We ran hybrid DFT (HSE06) on a neutral Se-on-Te antisite in KAcSeTe (space group R3m) (28-atom cell) and found that its calculated widest DOS gap near the Fermi level EF is 2.897 eV and its calculated highest occupied to lowest unoccupied eigenvalue gap is 2.897 eV. When the (101) facet of RuNb8 (space group No. 139) (film thickness 9.2 Å) is calculated with DFT (r2SCAN), the near-Fermi-level density of states (DOS, window half-width ≈ 0.2 eV) is 0.966 states/eV per atom. We ran MVS on a thin (010)-oriented layer of RuMo2Nb3 (approximately 14 Å thick, {110} in cubic notation) and found that its work function is 4.35 eV. We ran MS0 on Ga2Au2Ba (space group No. 139) and found that its near-Fermi-level density of states (DOS, window half-width ≈ 0.4 eV) is 0.497 states/eV per atom.